Calculated properties

When a surface W atom (bonded to H and 10 W; level with the adsorbate-free surface's top heavy atom; one of 2 alike) beside the adsorbed product of the step C5H5* → C5H4* + H* (earlier: Cp is adsorbed alone) on bare W(110) (coverage 0.88 per nm²) is calculated with r2SCAN on r2SCAN+rVV10 geometries (remark: the product may have lower forms), the initial-state Bader charge of W (no core hole) is 0.12 e, the q<sub>Bader</sub>(W) with the core hole (hole charge included) is -0.47 e and the initial-state W 4f7/2 CLS range over like atoms (max − min) is 0.10 eV.